Computed values

- ordered MoS₁.₅Se₀.₅ (space group P2/m): PET-MAD-S 1.6+D3(BJ) (machine-learned potential) cell volume per atom 18.5 Å³/atom
- LiTl₂Bi₃Se₆ (space group C2/m): PET-OMat-S (machine-learned potential) formation energy -0.52 eV/atom
- Li₂PtC₂ (space group P3̄m1): SevenNet-0 (machine-learned potential) cell volume per atom 14.3 Å³/atom
- ZrWTi₂N₄ (space group P3̄m1): DFT-PBEsol formation energy -1.30 eV/atom